amorphous phase of In-Ga-Zn-O with 3:1:1 cation stoichiometry, O atom (bonded to 1 In and 2 Ga at 1.86 to 2.15 Å), melt-quench model no. 8, without defects | r2SCAN (remark: such values missed their lab check; a learned potential made the glass) | ¹⁷O quadrupole coupling constant (C_Q): 5.08 MHz | ηQ: 0.45
amorphous In-Ga oxide (In:Ga = 2:1), O atom (bonded to 2 In and 2 Ga; to 2 In and 1 Ga without the defect; 3.94 Å from the defect) at an O vacancy holding one H (charge -1; as H on metal; the missing O was bonded to 2 In and 1 Ga; nearest metals Ga at 1.8 Å, In at 2.0 Å, In at 2.4 Å, In at 3.4 Å and In at 3.5 Å) | LAK on r2SCAN geometries (remark: such values missed their lab check; a learned potential made the glass; it may ionize in a larger cell; metals trap two of the electrons, and in HSE06 such forms are almost never as stable as charge +1; includes a lasting rearrangement of the glass) | ¹⁷O quadrupole coupling constant (C_Q): -1.80 MHz
amorphous phase of In-Ga-Zn-O with 2:3:1 cation stoichiometry, O atom (neighbours Ga at 1.84 Å (which has 4 O), In at 2.17 Å (5 O), In at 2.44 Å (6 O), In at 2.49 Å (5 O); 2.49 Å from the defect) at an O vacancy with one H 2.1 Å away (charge -1; as H on metal; the missing O was bonded to 1 In and 2 Ga; the metals nearest to the vacant site are Ga at 1.6 Å, Ga at 1.6 Å, In at 2.3 Å, Ga at 3.5 Å and Ga at 3.8 Å) | HSE06 on r2SCAN geometries (remark: such values missed their lab check; a learned potential made the glass; metals trap two of the electrons, and in HSE06 such forms are almost never as stable as charge +1) | ¹⁷O quadrupole coupling constant (C_Q): 3.18 MHz | ηQ: 0.60
amorphous phase of In-Ga-Zn-O with 1:4:1 cation stoichiometry, O atom (bonded to 2 Ga and 1 Zn at 1.81 to 2.03 Å), melt-quench model no. 3, without defects | HSE06 on r2SCAN geometries (remark: such values missed their lab check; a learned potential made the glass) | ¹⁷O quadrupole coupling constant (C_Q): 5.49 MHz
amorphous phase of In-Ga-Zn-O with 2:1:2 cation stoichiometry, O atom (bonded to 2 In and 1 Ga; to 1 In, 1 Ga and 1 Zn without the defect; 1.88 Å from the defect) at an O vacancy (charge +2; the missing O was bonded to 2 In and 1 Ga; nearest metals Ga at 2.0 Å, In at 2.2 Å, In at 2.5 Å, Ga at 3.3 Å and Zn at 3.6 Å) | r2SCAN (remark: such values missed their lab check; a learned potential made the glass; includes a lasting rearrangement of the glass) | ¹⁷O quadrupole coupling constant (C_Q): 5.26 MHz | ηQ: 0.45
amorphous In-Ga-Zn oxide (In:Ga:Zn = 1:1:2), O atom (bonded to 2 In and 1 Ga; 3.21 Å from the defect) at an O vacancy with one H 4.3 Å away (charge -1; as H on metal; the missing O was bonded to 2 In and 2 Zn; the metals nearest to the vacant site are In at 1.7 Å, Zn at 1.9 Å, Zn at 2.0 Å, Zn at 2.6 Å and Zn at 3.3 Å) | HSE06 on r2SCAN geometries (remark: such values missed their lab check; a learned potential made the glass; it may ionize in a larger cell; metals trap two of the electrons, and in HSE06 such forms are almost never as stable as charge +1; includes a lasting rearrangement of the glass) | ¹⁷O quadrupole coupling constant (C_Q): 3.37 MHz
non-crystalline In-Ga oxide of metal composition In:Ga = 1:5, O atom (bonded to 3 Ga; 3.73 Å from the defect) at an O vacancy with one H 3.2 Å away (charge -1; as H on metal; the missing O was bonded to 3 Ga; the metals nearest to the vacant site are Ga at 1.6 Å, In at 1.8 Å, Ga at 2.1 Å, Ga at 3.1 Å and Ga at 3.4 Å) | HSE06 on r2SCAN geometries (remark: such values missed their lab check; a learned potential made the glass; metals trap two of the electrons, and in HSE06 such forms are almost never as stable as charge +1) | ¹⁷O quadrupole coupling constant (C_Q): 6.77 MHz
amorphous phase of In-Ga-Zn-O with 4:1:1 cation stoichiometry, O atom (bonded to 2 In and 1 Zn; to 3 In and 1 Zn without the defect; 1.43 Å from the defect) at interstitial H (charge -1; as a hydroxyl; nearest metals Zn at 2.5 Å, In at 2.5 Å, In at 2.7 Å, In at 2.8 Å and In at 3.0 Å) | r2SCAN (remark: such values missed their lab check; a learned potential made the glass; metals trap two of the electrons, and in HSE06 such forms are almost never as stable as charge +1; includes a lasting rearrangement of the glass) | ¹⁷O quadrupole coupling constant (C_Q): 3.91 MHz | ηQ: 0.59
non-crystalline Ga-Zn oxide of metal composition Ga:Zn = 5:1, O atom (bonded to 3 Ga; 3.23 Å from the defect) at interstitial H (charge -1; as H on metal; nearest metals Ga at 1.7 Å, Ga at 1.8 Å, Ga at 2.8 Å, Ga at 3.0 Å and Ga at 3.6 Å) | LAK on r2SCAN geometries (remark: such values missed their lab check; a learned potential made the glass; usually not the lowest form at this charge; includes a lasting rearrangement of the glass) | ¹⁷O quadrupole coupling constant (C_Q): 4.49 MHz
non-crystalline In-Ga oxide of metal composition In:Ga = 1:2, O atom (bonded to 3 In and 1 Ga; 3.99 Å from the defect) at an O vacancy holding two H (charge 0; as two H on metals; the missing O was bonded to 3 Ga; nearest metals Ga at 1.9 Å, Ga at 2.3 Å, Ga at 2.4 Å, Ga at 2.9 Å and Ga at 3.0 Å) | r2SCAN (remark: such values missed their lab check; a learned potential made the glass) | ¹⁷O quadrupole coupling constant (C_Q): 4.48 MHz | ηQ: 0.28
amorphous In-Zn oxide (In:Zn = 1:3), O atom (bonded to 4 Zn; 3.97 Å from the defect) at interstitial H (charge -1; as a hydroxyl; nearest metals Zn at 2.4 Å, Zn at 2.7 Å, Zn at 2.7 Å, In at 2.8 Å and In at 2.9 Å) | LAK on r2SCAN geometries (remark: such values missed their lab check; a learned potential made the glass; it may ionize in a larger cell; metals trap two of the electrons, and in HSE06 such forms are almost never as stable as charge +1; includes a lasting rearrangement of the glass) | ¹⁷O quadrupole coupling constant (C_Q): -1.51 MHz
non-crystalline Ga-Zn oxide of metal composition Ga:Zn = 2:1, O atom (bonded to 1 Ga and 2 Zn at 1.84 to 1.96 Å), melt-quench model no. 5, without defects | r2SCAN (remark: such values missed their lab check; a learned potential made the glass) | ¹⁷O quadrupole coupling constant (C_Q): 3.61 MHz | ηQ: 0.52